First-principles data

We ran r2SCAN on a pair of carbon and hydrogen interstitials in RuAl (Pm-3m) (CsCl prototype, 108-site cell, d = 3.72 Å, non-overlapping host neighbour shells, C neighbours: 2 Al + 4 Ru, H neighbours: 2 Ru + 2 Al) and found that its relaxation volume difference ΔΩ_rel (pair minus sum of isolated defects) is -0.1 Å³, its maximum host-atom displacement is 0.43 Å, its partial charge on carbon from Bader analysis is -1.53 e, its minimum C-Al distance is 1.93 Å, its partial charge on hydrogen from Bader analysis is -0.52 e and its minimum H-Ru distance is 1.68 Å.

We ran r2SCAN on the defect pair of copper and off-center fluorine, each replacing one ruthenium atom, in Ru (P63/mmc) (96-site cell, d_pair = 3.57 Å, site-to-site distance 4.27 Å, 3 host neighbors in common, CN(F–Ru) = 3) and found that its relaxation volume difference ΔΩ_rel (pair minus sum of isolated defects) is -0.2 Å³, its maximum host-atom displacement is 0.05 Å, its partial charge on copper from Bader analysis is 0.06 e, its minimum Cu-Ru distance is 2.64 Å, its off-center displacement of Cu is 0.00 Å and its partial charge on fluorine from Bader analysis is -0.67 e.

When the Cl-O pair (both atoms off-center substitutionals on Ir sites) in iridium (Ir) (Fm-3m, #225) (108-site supercell, 2.69 Å apart, on lattice sites 2.72 Å apart, sharing no host neighbours, Cl beside 4 Ir, O beside 3 Ir) is calculated with r2SCAN, the relaxation volume difference ΔΩ_rel (pair minus sum of isolated defects) is -0.4 Å³, the maximum host-atom displacement is 0.14 Å, the partial charge on chlorine from Bader analysis is -0.32 e, the minimum Cl-Ir distance is 2.42 Å, the off-center displacement of Cl is 1.10 Å and the partial charge on oxygen from Bader analysis is -0.81 e.

We ran r2SCAN on the C_Ni–N_Ni defect pair, with both C and N off-center, in NiSi (Pnma) (MnP-type structure, 96-site supercell, pair separation 2.58 Å (ideal site separation 2.65 Å), no shared host neighbours, C coordinated by 3 Si and 1 Ni, N by 3 Si) and found that its relaxation volume difference ΔΩ_rel (pair minus sum of isolated defects) is -0.4 Å³, its maximum host-atom displacement is 0.57 Å, its partial charge on carbon from Bader analysis is -2.31 e, its minimum C-Si distance is 1.83 Å, its off-center displacement of C is 1.09 Å and its partial charge on nitrogen from Bader analysis is -2.24 e.